First-principles data

formula  space group  case  functional  remark  classical electron capture barrier at charge +1 from the configuration coordinate diagram [eV]  Marcus activation energy for electron capture by the defect in charge state +1 [eV]
monoclinic ZrO2  P2_1/c, No. 14  strontium dopant on a zirconium site (SrZr), net spin 1 μB at charge +1 and 0 μB at charge 0  HISS  the same atoms are lower as another defect; such barriers missed their lab check, and real ones can be far lower  1.98  1.82